Simulation summary

With r2SCAN+rVV10, we obtain for Ti-substituted Hf0.5Zr0.5O2 (monoclinic, P21/c) with a Ti cation fraction of 12.5% (epitaxially strained to the (001) plane of the polar phase at -2% biaxial strain, in its own lowest-energy orientation, single Hf14Zr14Ti4O64 SQS) (remark: not checked against measurements) an energy relative to the polar Pca21 film of -38.6 meV per formula unit.

Calculations on a C atom (in a molecule with no bond to the surface; bonded to 2 H, C and Ru; one of 2 alike) of intact adsorbed (2,4-dimethylpentadienyl)(ethylcyclopentadienyl)ruthenium on hydroxyl-terminated α-Al2O3(0001) at a bridging OH coverage of 15.3 nm⁻² (coverage = 0.73/nm2) with r2SCAN+rVV10 yield a shortest bond length C-H of 1.08 Å, a longest bond length C-H of 1.09 Å, a bond length C-C of 1.43 Å, a bond length C-Ru of 2.19 Å and a height above the adsorbate-free surface's top heavy atom of 3.1 Å.

Calculations on the gas-phase dissociative ionization e⁻ + Ti(OMe)4(OMe2) → Ti(OMe)3(OMe2)⁺ + OCH3 + 2 e⁻ with PBE0-D3(BJ)//ωB97X-D3(BJ) (remark: not checked against measurements) yield a thermochemical threshold energy at 0 K of 8.64 eV.

Calculations on the band of the rock of CH3 bonded to C (4 modes per cell) at the reacting site after the step Ru(dmbd)(CO)3 → Ru(dmbd)(CO)2* + CO* (dmbd = 2,3-dimethylbutadiene) on clean W(110) (simulation cell of 1.1 nm²) with rev-vdW-DF2 (remark: not checked against measurements; the product may have lower forms) yield an infrared intensity (per cell, field normal to the surface) of 13 km/mol.

Calculations on the electron-impact appearance of THF⁺ from gaseous NbCl5(thf), with neutral NbCl5 and 2 e⁻ as co-products (thf: tetrahydrofuran) with ωB97M-V//ωB97X-D3(BJ) (remark: not checked against measurements) yield a thermochemical threshold energy at 0 K of 10.23 eV.

Calculations on a 3-atom Al cluster on bare TaC(100) (lowest form found, unreacted with the surface) with RPBE (remark: the same calculation in r2SCAN+rVV10 missed its lab check) yield a binding energy per atom against isolated adatoms (positive if bound) of 0.28 eV, an energy to detach one atom as an isolated adatom of 0.30 eV, an energy per atom relative to the bulk metal of 0.23 eV and a binding energy per atom against free atoms (positive if bound) of 2.93 eV.

With PBEsol, we obtain for a 5-atom Fe cluster on Ti(0001) (unreacted with the surface) (remark: the same calculation in r2SCAN+rVV10 missed its lab check; includes a change of the slab's own moment; a larger cell may hold a lower, longer shape; the program warned about an electronic state; the slab's magnetism may be an artefact; its magnetic state differs between methods) an energy of the heaped or upright form less the flat-lying form of 1.76 eV.

With a mean-field microkinetic model on optB88-vdW//rev-vdW-DF2 (worse than guessing on published processes), we obtain for thermal, non-plasma ALD of copper films on Cu(111) from Cu(hfac)(cod) and Zn(C2H5)2 in sequence (doses: 10 Pa for 2 s then 100 Pa for 10 s, with 5 s purges, cod: 1,5-cyclooctadiene, hfac: hexafluoroacetylacetonate) (remark: this model missed its lab check; the window may not be saturated; the precursor already loosens a ligand as it lands; the model has no sink for the precursor's carbon, so any that stays limits growth) a lowest temperature of the ALD window (scanned from 50 to 400 °C) of 50 °C.

Calculations on an isolated 1.04 nm thick (0001) slab of Al3Pt2 [P-3m1, No. 164] (10 atomic planes, Al termination top and bottom, bulk-truncated d12(Al–Pt) = 0.97 Å, 300 K, I ∥ [1-100]) with RPBE on rescaled r2SCAN geometries (remark: not checked against measurements) yield a ballistic conductance per width of 5.96 G₀/nm, a ballistic conductance per cross-sectional area of 0.439 ×10¹⁵ S/m², a ratio to the bulk's ballistic conductance per area of 0.923 and a ratio to the bulk's conductivity (at the same constant relaxation time) of 0.931.

Calculations on the Ti_Hf–Li_i pair in monoclinic hafnium oxide (charge -1, spin 1, about C1 symmetry, nucleus: O with 2 Hf at 2.00 to 2.08 Å, 1 Li at 2.07 Å and 1 Ti at 2.19 Å, 2.19 Å from the atom with the most spin) with HSE06 yield a principal ¹⁷O hyperfine value (smallest in size) of 0.90 MHz, a principal ¹⁷O hyperfine value (middle in size) of 2.71 MHz, a principal ¹⁷O hyperfine value (largest in size) of 3.47 MHz and a core-polarization part of the isotropic ¹⁷O hyperfine coupling of 0.24 MHz.

With HSE06 (partly with r2SCAN force constants) + T-matrix and Boltzmann transport, we obtain for Na_In in bixbyite indium oxide (In site with C2 symmetry, charge state -2, free-carrier scattering neglected) (remark: the same calculation in r2SCAN missed its lab check on dopants that give free carriers; the defect's scattering is probably a little low; the change in the bonds probably reaches beyond the atoms calculated) a threshold defect concentration (lowering the lattice thermal conductivity at 300 K by 10%) of 1.3e+20 cm⁻³.

Calculations on B on Ga's site next to interstitial N in wurtzite GaN [P63mc] (charge -1, Cs symmetry, local vibrational mode: the 3rd highest of 10, shared by the defect's N and B) with RPBE at r2SCAN's lattice yield a harmonic wavenumber of 815 cm-1.

Calculations on the loss of one H atom from adsorbed CH3CH(CH3)OH to the Ir(111) surface, leaving CH3C(CH3)OH* and H*, at a chlorine precoverage of 7.8 atoms per nm² (A = 1.03 nm²) with r2SCAN+rVV10//rev-vdW-DF2 (remark: the same calculation in rev-vdW-DF2 missed its lab check on clean surfaces' barriers; the barrier may be too high, as the path starts above the reactants' lowest state; the search may have missed a lower arrangement of the layer; the barrier may be too low, as DFT didn't follow the whole path; any barrier to entering the layer is left out) yield an energy of the transition state relative to the gas-phase reactant of 0.06 eV.

With ωB97M-V//ωB97X-D3(BJ), we obtain for the gas-phase protolysis SiCl3NH2 + NH3 → SiCl2(NH2)2 + HCl (remark: this method missed its lab check on activation energies) an activation enthalpy at 298 K (from separated reactants, singlet path) of 31.0 kJ/mol.

Calculations on an O dangling bond (backed by one Si) with added H near the interface of amorphous SiO2 on monolayer MoS2 (within non-crystalline SiO2, 0.7 Å from interface no. 2) with HISS (remark: one site in one model; shallow levels aren't counted; a lower structure may be missing) yield a stable charge across the gap of monolayer MoS2 of 0.00 e.

Calculations on the V_N–S complex in TaN (tantalum nitride) [P-62m, No. 189] (S coordinated by 5 Ta and 2 N, vacancy formation energy included, S from H2S releasing H2, removed N referenced to elemental N) with PBEsol on rescaled r2SCAN geometries (remark: not checked against measurements) yield a solution energy (without zero-point energy) of 4.30 eV and a solution energy (with zero-point energy from r2SCAN) of 4.25 eV.

Calculations on the band of the bend of NH bonded to three Al (the higher in wavenumber of 2 such; one mode per cell) at the reacting site before the step O-H* + MoO2Cl2 → O-MoO2Cl* + HCl on OH/H-terminated AlN(10-10) (one OH on each surface Al, one H on each surface N) (simulation cell of 0.9 nm²) with PBEsol (remark: not checked against measurements; rough, from few k-points) yield an infrared intensity (per cell, summed over both in-plane directions) of 0.2 km/mol.

With G0W0@ωB97X-D3(BJ)//ωB97X-D3(BJ), we obtain for gaseous InMe2(nPr) (name: dimethyl(propyl)indium) (remark: not checked against measurements) a binding energy of occupied level 8 (counted from the highest, with levels of like energy grouped) of 13.7 eV, a binding energy of occupied level 9 (counted from the highest, with levels of like energy grouped) of 15.1 eV, a binding energy of occupied level 10 (counted from the highest, with levels of like energy grouped) of 15.6 eV, a binding energy of occupied level 11 (counted from the highest, with levels of like energy grouped) of 19.0 eV, a binding energy of occupied level 12 (counted from the highest, with levels of like energy grouped) of 21.3 eV and a binding energy of occupied level 13 (counted from the highest, with levels of like energy grouped) of 21.6 eV.

With binary-encounter-Bethe (BEB) theory on G0W0 levels//ωB97X-D3(BJ), we obtain for gaseous TaHCl (name: chlorohydridotantalum) (remark: not checked against measurements; a ground state's spin is unsure) a total electron-impact ionization cross section at 8 eV of 0.0630 Å², a total electron-impact ionization cross section at 10 eV of 0.681 Å², a total electron-impact ionization cross section at 12 eV of 1.45 Å², a total electron-impact ionization cross section at 15 eV of 3.24 Å², a total electron-impact ionization cross section at 20 eV of 5.76 Å² and a total electron-impact ionization cross section at 30 eV of 8.51 Å².

Calculations on Ge(100) 2×1 with both atoms of every dimer bearing one H, after 2.3 HCl per nm² have adsorbed (cell area 1.28 nm²) with r2SCAN+rVV10 (remark: a rebuilt layer, which a real surface needn't reach; this method missed its lab check on level shifts) yield a highest occupied level of the slab's upper half (relative to vacuum) of -5.51 eV and a lowest unoccupied level of the slab's upper half (relative to vacuum) of -3.96 eV.

With G0W0@ωB97X-D3(BJ)//ωB97X-D3(BJ), we obtain for gaseous POCl2 (name: dichlorooxophosphorus) (remark: not checked against measurements) a binding energy of occupied level 1 (counted from the highest, with levels of like energy grouped) of 10.3 eV, a binding energy of occupied level 2 (counted from the highest, with levels of like energy grouped) of 12.2 eV, a binding energy of occupied level 3 (counted from the highest, with levels of like energy grouped) of 12.4 eV, a binding energy of occupied level 4 (counted from the highest, with levels of like energy grouped) of 12.8 eV, a binding energy of occupied level 5 (counted from the highest, with levels of like energy grouped) of 12.9 eV and a binding energy of occupied level 6 (counted from the highest, with levels of like energy grouped) of 13.1 eV.

Calculations on the second intermediate in the aqueous cleavage of the Si-H bond of SiH3-H by OH⁻ with N(CH3)4⁺ (3 further explicit waters, etchant at 1 mol/L, its parts already together, associative path; at this point: with the bond broken and a new group on the center) with B3LYP-D4/C-PCM yield a Si-H distance (bond to the leaving group) of 3.468 Å, a Si-O distance (new bond) of 1.644 Å and an angle between the new bond and the bond to the leaving group of 35 degrees.

With LDA, we obtain for perovskite CaTiO3:La,Sc (1 La_Ca + 1 Sc_Ti per 8 f.u.) (single quasirandom atomic arrangement, relaxed to σij = 0) (remark: not checked against measurements; the perovskite cell's tilts and polarity may come from its cation order) an energy relative to 0.875 perovskite CaTiO3 + 0.125 perovskite LaScO3 of 30.4 meV per formula unit.

With PBEsol, we obtain for Tb-doped polar orthorhombic HfO2 (Pca2₁) with Tb on 6.25% of cation sites and charge-compensating vacancies on 1.56% of O sites (fully relaxed, one Hf30Tb2O63 special quasirandom structure (SQS), single-domain, x_1 along the long axis and x_3 along P, with P referenced to fluorite) (remark: not checked against measurements) an elastic constant C44 of 85 GPa, an elastic constant C55 of 80 GPa and an elastic constant C66 of 117 GPa.

Calculations on a Ga atom (bonded to 4 O; 3.80 Å from the defect) at interstitial H (charge -1; as H on metal; nearest metals Ga at 1.7 Å, Zn at 1.9 Å, Ga at 2.5 Å, Ga at 2.6 Å and Ga at 3.2 Å) in amorphous mixed oxide of indium, gallium and zinc in the atomic proportions 1:4:1 with LAK on r2SCAN geometries (remark: such values missed their lab check; a learned potential made the glass; usually not the lowest form at this charge) yield a quadrupole coupling C_Q of ⁷¹Ga of 17.3 MHz.

With r2SCAN+rVV10//rev-vdW-DF2, we obtain for the reaction Al(Me-amd)I* → AlI* + Me-amd* on Al/Cu-terminated θ-CuAl2(101) (Me-amd: N,N'-dimethylacetamidinate) (remark: the same calculation in rev-vdW-DF2 missed its lab check) an activation barrier from the adsorbed reactant of 0.88 eV.

Calculations on an O atom (bonded to 2 In and 1 Ga; 2.59 Å from the defect) at an O vacancy holding one H (charge +1; as H on metal; the missing O was bonded to 1 In and 2 Ga; nearest metals Ga at 1.6 Å, In at 2.2 Å, Ga at 2.8 Å, In at 3.4 Å and Ga at 3.6 Å) in a-InGaO (In:Ga = 1:1) with HSE06 on r2SCAN geometries (remark: such values missed their lab check; a learned potential made the glass; includes a lasting rearrangement of the glass) yield a quadrupole coupling C_Q of ¹⁷O of 4.20 MHz.

With BEEF-vdW on rescaled rev-vdW-DF2 geometries, we obtain for inward diffusion of F at the Si/Ti-terminated C54-TiSi2(131) surface (axes a < b < c, the most weakly bound atom of an adsorbed layer of 9.5 F atoms/nm² (7 per cell), with the others left on the surface, from its most stable site on the surface to that up to 2.15 Å deep) (remark: not checked against measurements; metastable, as a structure with a displaced host atom lies lower; the saddle leads to a state with another adatom moved) an overall barrier (without zero-point energy) of 3.34 eV.

Calculations on the C_O–Na_i pair in α-quartz silica (charge state 0, total spin 1/2, approximate point group C1) with PBEsol on HSE06 geometries yield a net spin on all the C atoms of 0.77 electrons, a net spin on all the Na atoms of 0.00 electrons, a net spin on all the O atoms of 0.18 electrons and a net spin on all the Si atoms of 0.05 electrons.

With r2SCAN on HSE06 geometries, we obtain for Cu_i in Si (silicon) (net charge 0, spin state S = 1/2, defect symmetry ~Td) (remark: probably depends on the cell's size) a net spin on all the Cu atoms of 0.11 electrons and a net spin on all the Si atoms of 0.89 electrons.

Calculations on an Ge atom occupying an Ti site in amorphous Ti42Si8N50 (averaged over sites) with PBEsol on r2SCAN geometries (remark: not checked against measurements; a learned potential made the glass; other atoms move most in some hops; some hops don't start from their lowest state; sites were chosen for an easy hop of the host's atom) yield a barrier to hop into a neighbouring Ti vacancy of 0.53 eV and an activation energy of the vacancy hop relative to Ti's own (barrier difference less binding) of -0.93 eV.

With LAK with a full core hole on r2SCAN geometries, we obtain for an O atom (neighbours Ga at 1.87 Å (which has 4 O), Ga at 1.90 Å (3 O), Zn at 2.05 Å (4 O); 2.06 Å from the defect) at an O vacancy (charge 0; the missing O was bonded to 2 Ga and 1 Zn; nearest metals Ga at 1.4 Å, Zn at 1.9 Å, Ga at 2.0 Å, Ga at 3.3 Å and Ga at 3.4 Å) in amorphous Ga-Zn oxide (Ga:Zn = 1:1) (1 eV broadening, energy scale calibrated to ZnO's measured peak) (remark: not checked against measurements; a learned potential made the glass) a peak cross-section of the O K-edge absorption (1st of 2 peaks) of 1.20 Mb and a peak cross-section of the O K-edge absorption (2nd of 2 peaks) of 0.50 Mb.